Simulation summary

Crystal, System, Functional, Remark, Minimum Ru–Al bond length [Å], Largest bonded Ru–Al distance [Å], Shortest Ru–Ru bond [Å], Ru-Ru bond length (max) [Å], Ru(surface)-Cl(adsorbate) bond distance [Å], Ru(surface)-W(adsorbate) bond distance [Å]
clean RuAl(110), "surface Ru atom (bonded to 6 Al and 4 Ru, and to Cl and W of the adsorbate; 0.2 Å above the adsorbate-free surface's top heavy atom; one of 2 alike) beside reacted WOCl4 (split into Cl3OW (on Al and Ru) and Cl (on Al and Ru)), adsorbed at an areal density of 1.00/nm²", r²SCAN+rVV10, other products may be lower, 2.55, 2.72, 2.94, 3.09, 2.45, 2.60